1. bare Ru(0001) slab, Cl atom (bonded to 3 Ru of the surface) of reacted SiMe2Cl2 (split into C2H6ClSi (on Ru) and Cl (on Ru)), 0.99 nm⁻² coverage: PBEsol ΔSCF on r2SCAN+rVV10 geometries (remark: its lab check passed, but had no case like this; other products may be lower) E_B(Cl 2p3/2) (E_F = 0, calibrated to one experimental line) 199.01 eV
2. substitutional N on the O site in amorphous In-Ga-O (In:Ga = 1:5), 3-fold O site, pre-defect bonds to Ga of 1.83/1.95/1.95 Å: HISS (remark: a learned potential made the glass; not checked against measurements, and a related check on crystals missed; one site in one model) ΔE_rxn of O vacancy filling (½N2 reference, charge 0 → -1, E_F = E_C, negative when favored) -0.83 eV, ΔE_rxn of O vacancy filling (½N2 reference, charge +2 → -1, E_F = E_C, negative when favored) -1.33 eV